Ru2Ca2O7 [I41/amd, no. 141], substitutional indium on the ruthenium site (In_Ru), 1/8 substitution by vdW-DF2 → density of states within about 0.4 eV of the Fermi level 0.729 states/eV per atom
Ni2Co [C2/c, no. 15], (100)-oriented surface, 8.0 Å thick film by DFT-r2SCAN → net magnetic moment 1.12 μB/atom
Ag4Ni5CoRh2 [P1, no. 1] by DFT-HSE06 (remark: doubtful: it includes the strain energy of another functional's geometry) → formation energy 0.08 eV/atom
Ba2LaRuO6 [P-1], neutral Ba interstitial, 30-atom cell by DFT-r2SCAN (remark: not the ground state) → largest shift of a host atom 0.690 Å
TiPo [P63/mmc, no. 194] by TM → calculated band gap 0.00 eV
ZnCd5S2Se4 [P31m, no. 157], (10-10)-oriented surface, 6.3 Å thick film by DFT-r2SCAN → electron affinity 3.82 eV
Sc2SbBi [P63/mmc, no. 194], substitutional cadmium on the scandium site (Cd_Sc), 1/16 substitution by N12 → density of states within about 0.4 eV of the Fermi level 0.343 states/eV per atom
SnTiHfSe2S4 [Cm, no. 8] by r2SCAN+D3(BJ) → mean electron effective mass 0.76 m_e
Bi2O2BrI, nanosheet by DFT-HSE06 (remark: doubtful) → ionization energy 7.05 eV
GeSi11 [P31m], neutral Si vacancy (site 5 of 5), 36-atom cell by DFT-HSE06 → calculated widest gap near the Fermi level 0.225 eV, calculated gap between filled and empty levels 0.000 eV
USbTe [P4/nmm, no. 129], neutral uranium vacancy (V_U), 24-atom supercell by DFT-r2SCAN (remark: doubtful) → net spin moment of the cell 16.74 μB
ZrPo [P63/mmc, no. 194], (10-10)-oriented surface, 16.3 Å thick film by BLYP (remark: doubtful: it includes the strain energy of another functional's geometry) → surface energy 0.24 J/m2
Al2GaCr [I4/mmm, no. 139], neutral aluminum-on-gallium antisite defect (Al_Ga), 32-atom supercell by optB88-vdW → density of states within about 0.4 eV of the Fermi level 0.395 states/eV per atom, net spin moment of the cell 0.001 μB, largest spin moment on one atom 1.778 μB
Ga4TeSeS2, nanosheet by DFT-PBEsol (remark: doubtful) → electron affinity 4.07 eV
V2TiN [P4/nmm, no. 129], neutral nitrogen vacancy (Vac_N), 32-atom supercell by MS-B86bl → density of states within about 0.4 eV of the Fermi level 0.885 states/eV per atom
InAg2Rh [P4/mmm, no. 123], neutral silver vacancy (V_Ag), 32-atom supercell by DFT-r2SCAN → density of states within about 0.4 eV of the Fermi level 0.278 states/eV per atom
ZnLi2GeO4 [Pmn21, no. 31], (110)-oriented surface, 8.2 Å thick film by DFT-PBEsol → surface energy 0.74 J/m2
double perovskite ReLa2LiO6, (010)-oriented surface, 5.7 Å thick film by DFT-r2SCAN → electron affinity 3.27 eV
Ag2Au4Pd5 [P-1, no. 2], (100)-oriented surface, 14.3 Å thick film by DFT-HSE06 → calculated band gap 0.00 eV
Pt8Cr2V [Immm, no. 71] by MACE-MPA-0 (machine-learned potential) → formation energy -0.26 eV/atom
L12 Pd3Ti, substitutional silicon on the palladium site (Si_Pd), 1/24 substitution by N12 → density of states within about 0.4 eV of the Fermi level 1.141 states/eV per atom
hexagonal perovskite Nb4Ba5O15 by N12 → formation energy -2.92 eV/atom
V2WFe [Fm-3m], (110) surface, 10.4 Å film by DFT-r2SCAN (remark: doubtful: the reference from which the result counts may be unsound) → surface energy 2.46 J/m2
Al3NiPtRh [P4mm, no. 99] by SevenNet-0 (machine-learned potential) → elastic constant C44 46.09 GPa, Poisson's ratio (Hill average) 0.429
GaIn2Sb3 [Imm2, no. 44], (010)-oriented surface, 20.3 Å thick film by DFT (LDA) → electron affinity 4.39 eV
SnS2 [I-42d, no. 122], (110)-oriented surface, 8.1 Å thick film by DFT-HSE06 → electron affinity 4.54 eV; vs lab value: SnS2 (P-3m1): electron affinity 4.2 eV
PtHfSe3Te [C2/m, no. 12], nanosheet, 1L by HSE06+D3(BJ) (remark: doubtful: it includes the strain energy of another functional's geometry) → formation energy -0.67 eV/atom
InNbO4 [P2/c], Tl substituting for In, 1 in 4 by DFT-r2SCAN → calculated widest gap near the Fermi level 3.092 eV, calculated gap between filled and empty levels 3.092 eV
Zn2In2PNO2 [Pm] by DFT-PBEsol → density of states within about 0.4 eV of the Fermi level 0.078 states/eV per atom, energy of mixing from ZnInNO and ZnInPO in the Pmc21 structure 62.15 meV/atom
tetragonal CsO2 [I4/mmm], Ba substituting for Cs, 1 in 8 by DFT-r2SCAN (remark: doubtful) → substitution energy -3.66 eV
Cr2Hf2C3 [C2/m], (001) surface, 4.8 Å film by HSE03 (remark: doubtful: it includes the strain energy of another functional's geometry) → surface energy 1.88 J/m2
Pd3Pt5 [P4/mmm, no. 123], (110)-oriented surface, 7.8 Å thick film by DFT-r2SCAN → work function 5.43 eV